tetragonal SrAg$_{2}$Si$_{2}$ (I4/mmm) by r2SCAN + Boltzmann transport (remark: this method missed its lab check) => phonon-limited resistivity at 295 K (along a) 11.9 μΩ cm, phonon-limited resistivity at 295 K (along c) 7.55 μΩ cm, phonon-limited resistivity at 295 K (averaged over directions) 9.99 μΩ cm
amorphous SiO$_{2}$ with 4.1×10¹⁴ OH/cm², reaction O-H* + Hf(NMe2)4 → O-Hf(NMe2)3* + HNMe2 (Hf(NMe2)4 = tetrakis(dimethylamido)hafnium) at a full inhibitor layer of tris(dimethylamino)(methyl)silane (bound by SiMe(NMe2)3 + H* → SiC5H15N2* + C2H7N; 1.4 per nm²), supercell area 1.45 nm², p$_{gas}$ = 10 Pa by transition-state theory on HSE06-D3(BJ)//r2SCAN+rVV10 (remark: not checked against measurements; one patch of a glass that a learned potential made; the slab has a lower form; with estimated vibrations) => Arrhenius activation energy of the reaction from the adsorbed state (250 °C) 0.65 eV, log10 of the rate constant of the reaction from the adsorbed state in s⁻¹ (250 °C) 3.3, log10 of the reverse rate constant in s⁻¹ (250 °C) 5.8, log10 of the reaction probability per collision (250 °C) -7.3
aqueous reaction Si(NHSiH$_{3}$)$_{2}$(OH)-NHSiH$_{3}$ + HF$_{2}$⁻ (Si–N scission, SiN_x cluster model), 3 additional explicit H₂O, etchant at 1 mol L⁻¹, associative reaction path by r2SCAN-D4/SMD//B3LYP-D4 (remark: this method missed its lab check) => Gibbs energy of the reactant complex relative to the separated reactants (25 °C) 13.8 kJ/mol, Gibbs energy of the first transition state relative to the separated reactants (Si-F forms, 25 °C) 47.2 kJ/mol, Gibbs energy of the first intermediate relative to the separated reactants (adduct, 25 °C) 19.7 kJ/mol, Gibbs energy of the second transition state relative to the separated reactants (2 H transfers, 25 °C) 30.6 kJ/mol, Gibbs energy of the second intermediate relative to the separated reactants (adduct, 25 °C) -8.2 kJ/mol, Gibbs energy of the third transition state relative to the separated reactants (Si-N breaks, 25 °C) -1.0 kJ/mol
gas-phase dissociation TaPhF4 → TaF4 + Ph by ωB97M-V//ωB97X-D3(BJ) (remark: not checked against measurements) => bond dissociation energy at 0 K 3.51 eV
zinc-blende SiGe (F$\bar{4}$3m), migration of the Na interstitial, an ordered alloy, path: the lowest for long-range travel, charge +1 by r²SCAN (remark: not checked against measurements) => lowest principal value of the saddle's elastic dipole less the ground state's orientation average (positive if it expands the crystal) -4.7 eV, middle principal value of the saddle's elastic dipole less the ground state's orientation average (positive if it expands the crystal) 5.5 eV, highest principal value of the saddle's elastic dipole less the ground state's orientation average (positive if it expands the crystal) 5.5 eV
amorphous SiO2 on rutile SnO2(101), O atom (bonded to 3 Sn at 2.06 to 2.07 Å; 5.8 Å into the rutile SnO2 from the interface) in a stack by r2SCAN ΔSCF on HSE06 geometries (remark: atoms' shifts narrowly missed their lab check; one small model of the interface) => core-level O 1s binding-energy shift (relative to the mean line inside the rutile SnO2) 0.03 eV
zinc-blende InP, As-for-P substitution by DD-RSH-CAM => only stable charge 0.00 e
a-SiCN:H with 39 at.% H (modeled as Si$_{36}$N$_{22}$C$_{28}$H$_{54}$), reaction Si-CH3 + HCl → Si-Cl + CH4 of one molecule with one Si-CH3 bond, for cleavage of one typical Si–C bond of length 1.87 Å, Si center bound to 4 C, departing C bound to 3 H and 1 Si, angles at C of 111°, 111° and 112° to the bond by transition-state theory on r2SCAN+rVV10 (remark: not checked against measurements; the glass is a bond-switching model; may be several orders of magnitude too high; a higher saddle may lie on the way; no tunnelling or back reaction) => log10 of the rate constant in s⁻¹ (once the molecule is beside the bond, 25 °C) -20.9, log10 of the rate per bond in s⁻¹ (in equilibrium with the gas at 1 bar, 25 °C) -20.9
Al(C$_{2}$H$_{5}$)$_{2}$I on Al-terminated gamma-TiAl(110) by rev-vdW-DF2 (remark: some starts fell apart, so it may be short-lived) => shortest bond from adsorbate Al to surface Al 2.61 Å, shortest bond from adsorbate Al to surface Ti 2.85 Å, shortest bond from adsorbate C to surface Al 2.23 Å, shortest bond from adsorbate I to surface Al 2.74 Å, longest Al-C bond length within the adsorbate 2.24 Å, longest C-C bond length within the adsorbate 1.53 Å
NO adsorbed on Si(111), with one CH3 on each top Si atom, coverage 0.87 per nm², intact by rev-vdW-DF2//r2SCAN+rVV10 (remark: not checked against measurements; the gap nearly closes, so it's sensitive to the cell and method; at best metastable, as a reacted form is lower in r2SCAN+rVV10) => adsorption energy (negative if bound) -0.10 eV
amorphous In-Ga-Zn oxide (In:Ga:Zn = 5:1:6), In atom (bonded to 5 O; 3.85 Å from the defect) at interstitial H (charge -1; as a hydroxyl; nearest metals Zn at 2.1 Å, In at 2.4 Å, Zn at 2.5 Å, Zn at 2.6 Å and Zn at 2.9 Å) by HSE06 on r2SCAN geometries (remark: such values missed their lab check, which had only other elements; a learned potential made the glass; the structure isn't a minimum in HSE06; it may ionize in a larger cell; metals trap two of the electrons, and in HSE06 such forms are almost never as stable as charge +1; includes a lasting rearrangement of the glass) => quadrupole coupling C_Q of ¹¹⁵In 113 MHz
amorphous indium gallium zinc oxide with an atomic ratio of In:Ga:Zn = 4:2:3, O atom (bonded to 1 In, 1 Ga and 1 Zn at 1.83 to 2.02 Å), pristine, quenched model 2 by LAK on r2SCAN geometries (remark: such values missed their lab check; a learned potential made the glass) => quadrupole coupling C_Q of ¹⁷O 4.47 MHz